According to harmonic transition-state theory on rev-vdW-DF2, SiH2Cl2* → SiH2Cl* + Cl* on δ-Ni2Si(100) (b < a < c), Ni-terminated, 13.4 Si nm⁻² precoverage (1.05 nm² cell) (remark: this method missed its lab check on clean surfaces' barriers; the surface itself rearranges) has a log10(k1/s⁻¹), forward step, T = 200 °C of 7.9, a log10(k1/s⁻¹), forward step, T = 300 °C of 8.7, a log10(k1/s⁻¹), forward step, T = 400 °C of 9.2, a 300 °C reverse rate constant per site at unit coverages, log10(k/s⁻¹) of -2.8 and a common logarithm of the reaction probability per molecule striking the surface from the gas at 300 °C of -3.6.